Computed values

[PBEsol] AgInTe2 [R3m]: DOS within ~0.2 eV of E_F = 0.480 states/eV per atom, average v_F = 6.235 10⁵ m/s
[RPBE] AgNiIn [I4mm], (100) surface, 7.9 Å film: DOS within ~0.2 eV of E_F = 0.626 states/eV per atom
[PBEsol] As₂GaIn₂Sb [No. 156]: DOS within ~0.2 eV of E_F = 0.070 states/eV per atom
[PBE] SiTi, (100) thin film, about 11 Å thick, with Hf for the outermost Ti (remark: doubtful): DOS within ~0.2 eV of E_F = 0.564 states/eV per atom
[PBEsol] (001)-oriented Co₂Fe₃ surface [No. 139], 14.1 Å film: DOS within ~0.2 eV of E_F = 0.916 states/eV per atom, spin polarization ratio near the Fermi energy = -65.13 %, maximum atom-resolved spin moment = 2.907 μB
[PBEsol] (110)-oriented B₄Cr surface [No. 71], 7.3 Å film: DOS within ~0.2 eV of E_F = 0.389 states/eV per atom
[r²SCAN] (100)-oriented PdPtSn₈ surface [No. 21], 9.6 Å film: DOS within ~0.2 eV of E_F = 0.396 states/eV per atom
[r²SCAN+rVV10] Ba3Al2Si2 [Immm], (100) surface, 8.5 Å film: DOS within ~0.2 eV of E_F = 0.790 states/eV per atom
[PBEsol] (100)-oriented NiSi₂ surface [No. 140], 5.5 Å film: DOS within ~0.2 eV of E_F = 0.281 states/eV per atom
[PBE] (010)-oriented ordered NiGe₀.₅Si₀.₅ surface [No. 11], 3.4 Å film: DOS within ~0.2 eV of E_F = 0.633 states/eV per atom
[PBEsol] (112̄0)-oriented AlB2-type B₂Lu surface, 9.6 Å film (remark: doubtful): DOS within ~0.2 eV of E_F = 0.409 states/eV per atom
[r²SCAN] (101̄0)-oriented C₂TaV surface [No. 166], 4.4 Å film: DOS within ~0.2 eV of E_F = 0.486 states/eV per atom